Calculated properties

At the PBEsol on r2SCAN+rVV10 geometries level, an isolated slab with 6 metal-atom layers built from bulk P21/c ZrO2 in the (100) orientation (1 O replaced by NH on each surface per 28 Å² cell) (remark: not checked against measurements; sensitive to the arrangement of H) shows an absolute value of the vacuum-level discontinuity across the film of 0.00 eV.

According to LDA on r2SCAN+rVV10 geometries, a free-standing (-101) film of 8 cation layers cut from monoclinic (P21/c) HfO2 (with 3 HCl taken up on each face per 35 Å² cell) (remark: not checked against measurements; some molecules are loosely bound and turn easily; sensitive to the arrangement of H) has an absolute value of the vacuum-level discontinuity across the film of 0.00 eV.

At the LDA on r2SCAN+rVV10 geometries level, an unsupported 5-cation-layer Hf0.5Zr0.5O2 (101) slab cleaved from the tetragonal P42/nmc phase (indexed using lattice parameters 3.6, 3.6 and 5.2 Å, Hf planes alternating with Zr planes, 4 O-to-NH exchange(s) per 45 Å² on each of the two surfaces) (remark: not checked against measurements; sensitive to the arrangement of H) shows an absolute value of the vacuum-level discontinuity across the film of 0.03 eV.